[PBEsol] rhombohedral VCo2Ni (space group R-3m): formation energy = -0.2 eV/atom
[PBEsol] monoclinic Zr2CoGe2 (space group C2/m): formation energy = -0.8 eV/atom
[PBEsol] tetragonal LaYMg4Cd2 (space group P4/mmm): formation energy = -0.2 eV/atom
[AM05] tetragonal ScGeTe (space group P4/nmm) (remark: doubtful: it includes the strain energy of another functional's geometry): formation energy = -0.9 eV/atom
[r2SCAN] Sc10Bi5Sb3Te2 (space group Amm2): formation energy = -1.0 eV/atom
[WC] tetragonal Zr4NiAg (space group P4/mcc) (remark: doubtful: it includes the strain energy of another functional's geometry): formation energy = -0.2 eV/atom
[SOGGA11] monoclinic Ba3SrCu2As2O2 (space group Pm): formation energy = -1.3 eV/atom
[r²SCAN+rVV10] orthorhombic MnPd2Pt2Zn3 (space group Pmmm): formation energy = -0.6 eV/atom
[LDA] trigonal silver fulminate (AgNCO) (remark: doubtful: it includes the strain energy of another functional's geometry): formation energy = 0.2 eV/atom
[WC] V3WO8 (space group Immm) (remark: doubtful: it includes the strain energy of another functional's geometry): formation energy = -2.5 eV/atom
[PBEsol] Tl2HfCl4IBr (space group Cm): formation energy = -1.4 eV/atom
[PBEsol] BeCdSn4Zn2Te8 (space group P-1): formation energy = -0.2 eV/atom
[PBEsol] InGaSe3 (space group Cc): formation energy = -0.5 eV/atom
[vdW-DF3-opt2] tetragonal TiNb2Ge2 (space group P4/mbm) (remark: doubtful: it includes the strain energy of another functional's geometry): formation energy = -0.6 eV/atom
[PBEsol] tetragonal V2Co2Zn (space group P4/mbm): formation energy = -0.1 eV/atom
[HSE06] orthorhombic Ca3S5O (space group Imm2): formation energy = -1.5 eV/atom
[PBEsol] NbCo2Cu (space group Fm-3m): formation energy = -0.1 eV/atom
[PBEsol+D3] rhombohedral Zn2SnGeS6 (space group R3) (remark: doubtful: it includes the strain energy of another functional's geometry): formation energy = -0.6 eV/atom
[PET-OMat-S (machine-learned potential)] monoclinic Fe5Mn2Ni5 (space group C2/m): formation energy = 0.0 eV/atom
[r2SCAN] orthorhombic SnS (space group P212121): formation energy = -0.5 eV/atom [lab value: SnS (Pnma): formation enthalpy -100 kJ/mol, or -0.518 eV/atom (298 K)]
[MACE-MPA-0 (machine-learned potential)] Na2Li3SbO5 (space group Cm): formation energy = -1.8 eV/atom
[r2SCAN] monoclinic Ba5SrS5O (space group Cm): formation energy = -2.4 eV/atom
[r²SCAN+rVV10] tetragonal TiVGe (space group P4/nmm): formation energy = -0.7 eV/atom
[HSE06] orthorhombic Ni5Si2 (space group Cccm) (remark: doubtful: it includes the strain energy of another functional's geometry): formation energy = -0.4 eV/atom [lab value: Ni5Si2 (P321): formation enthalpy -302 kJ/mol, or -0.447 eV/atom (298 K)]